{"formula": "BiSb₃Se₂Te₄", "case": "ultrathin sheet, uniaxial ΔL/L_0 = +0.8% along the in-plane direction orthogonal to a shortest lattice vector", "xc": "HSE06", "electron affinity [eV]": 4.25}
{"formula": "ZrTi₂NbO₈", "sg": "P1̄", "xc": "r2SCAN+rVV10", "net moment [μB per atom]": 0.08}
{"formula": "CsSnClI₂", "sg": "Pmmm", "xc": "PET-OMat-S (machine-learned potential)", "remark": "without LO-TO splitting", "top optical phonon [cm⁻¹]": 106}
{"formula": "HfTa₂", "sg": "Fd3̄m", "xc": "revPBE", "remark": "without LO-TO splitting", "top optical phonon [cm⁻¹]": 222}
{"formula": "ordered Na₁.₅Li₁.₅As", "sg": "P3m1", "xc": "revPBE", "remark": "doubtful: it includes the strain energy of another functional's geometry", "energy of formation [eV per atom]": -0.48}
{"formula": "ordered Al₀.₅Ga₀.₅N", "sg": "Pmma", "case": "lattice fixed to that of AlInN₂", "xc": "rev-vdW-DF2", "mean distance to the nearest neighbour [Å]": 1.917, "mean distance from the Ga site to its 3 nearest neighbours [Å]": 1.959}
{"formula": "FeNi₂", "sg": "Cmmm", "case": "+1.5% equibiaxial strain in (100), other strain components zero", "xc": "PBE", "density of states within about 0.2 eV of the Fermi level [states/eV per atom]": 0.857, "spin polarisation near the Fermi level [%]": -62.84, "largest spin moment on one atom [μB]": 2.798, "energy relative to the unstrained cell [meV/atom]": 5.860, "mean in-plane stress, positive in tension [GPa]": 5.718}
{"formula": "MoCoSi", "sg": "F-43m", "xc": "LDA", "energy of formation [eV per atom]": -0.27}